First-principles data

Crystal  Space group  Case  Method  Result  lab value
NdIr2Zn9  I41/amd  (210) surface  DFT (r2SCAN)  work function 4.12 eV  -
ZnCaSe$_{2}$  P$\bar{4}$m2  -  hybrid DFT (HSE06)  calculated least direct gap 2.73 eV  -
AlBa$_{3}$P$_{3}$  Cmce  -  DFT (r2SCAN)  shear modulus 20 GPa; Young's modulus 53 GPa  -
Magnéli phase V$_{6}$O$_{11}$  -  -  r²SCAN+U  energy of a vacancy of O in a face 2.84 eV  -
ZrGeO$_{4}$  F$\bar{4}$3m  -  DFT (r2SCAN)  bulk modulus 99 GPa  ZrGeO4 (I41/a): bulk modulus = 238 GPa
Zn$_{4}$Sr$_{3}$Ge$_{4}$(017) surface  Immm  -  DFT (r2SCAN)  work function 3.59 eV  -
HgAgBr$_{3}$  Cmc2$_{1}$  -  r²SCAN+D4  density 6.11 g/cm³; energy above competing phases 28 meV/atom  -
Cu$_{3}$Si  P6$_{3}$/mmc  -  DFT (PBEsol)  volume 11.6 Å³ per atom  -
Sc3BO6  Pnma  (100) surface  r²SCAN+rVV10  surface energy 1.71 J/m²  -
Ba3Ge2Se7  P21/c  (100) surface  r²SCAN+rVV10  ionization potential 5.16 eV  -
CuB2C8N8  C2/m  -  r²SCAN+rVV10  volume 14.7 Å³ per atom  -
NbTi$_{3}$Ge$_{2}$C$_{2}$  P3m1  -  DFT (r2SCAN)  net moment 0.00 μB per atom  -
CoMn  Pm$\bar{3}$m  -  r²SCAN, at 300 K with vibrations  volume at 300 K with vibrations by r2SCAN 11.58 Å³ per atom  -
Sn$_{4}$Mn$_{4}$La$_{3}$(011) surface  Immm  slab: large  DFT (r2SCAN)  adsorption energy of N by r2SCAN 0.18 eV; adsorption energy of O by r2SCAN -1.60 eV; adsorption energy of N less that of O by r2SCAN 1.79 eV  -
NiAs-type VP  P6$_{3}$/mmc  no spin  r²SCAN+rVV10  energy of formation -0.91 eV per atom  VP (P63/mmc): formation enthalpy = -255.2 kJ/mol, or -1.322 eV/atom (298 K)
Dy3CoO6  #36  -  r²SCAN, with HSE06's ε∞  static permittivity 14.7  -